| Formula | System | Functional | Remark | Result |
|---|---|---|---|---|
| GaP (F-43m) with Cd on 3.12% of the Ga sites (7.7×10²⁰ cm⁻³) | periodic array of neutral dopants, at the undoped r2SCAN lattice, no spin-orbit coupling | HSE06 on r²SCAN geometries | not checked against measurements | ratio of free-hole concentration to dopant concentration 1; calculated host bandgap before doping 2.262 eV |
| ZnTe (F-43m) with 6.25% of the Te atoms replaced by Sb (1.1×10²¹ cm⁻³) | periodic array of neutral dopants, at the undoped r2SCAN+rVV10 lattice, no spin-orbit coupling | TASK on r²SCAN geometries | not checked against measurements | ratio of free-hole concentration to dopant concentration 1 |